First-principles data

* amorphous SiO2 surface carrying 4.1 × 10¹⁴ OH/cm², band of the O-H stretch of hydrogen-bonded OH bonded to Si (the lower in wavenumber of 2 such; one mode per cell) at the reacting site before the step O-H* + O-Hf(OH)3* → (O)2Hf(OH)2* + H2O (earlier: HfCl4 binds at O-H and loses Cl as HCl, then H2O replaces the grafted group's Cl with OH, releasing HCl (three times)), 1.5 nm² cell: DFT-PBEsol (remark: one small patch, and a learned potential made the glass) average length of the bonds undergoing the stretching vibration 1.019 Å